indium monoantimonide-I, Agᵢ defect by DD-RSH-CAM -> distance from the Ag atom to its nearest neighbour, Sb (charge +1) 2.88 Å